| formula | symmetry | system | method | electronic density of states near the Fermi level (within about 0.2 eV) [states/eV per atom] |
|---|---|---|---|---|
| rock-salt SnSb | Fm-3m | (001) surface, 15.2 Å film | DFT (PBEsol) | 0.519 |
| CaF2-type NiSi2(110) surface | - | 15.2 Å thick layer | DFT (r2SCAN) | 0.240 |